Calculated properties

DFT-LDA run on In3Ga4P3As4 (R3m), point defect Cd_In (next to 4 As), site fraction 1/9 (remark: doubtful) finished: total spin moment m_s of the cell = 0.000 Bohr magnetons, largest local magnetic moment (spin contribution) = 0.000 Bohr magnetons
WC run on (0001)-oriented BiAs3 surface (R-3m), 11.0 Å thick film (remark: doubtful) finished: work function = 4.5 eV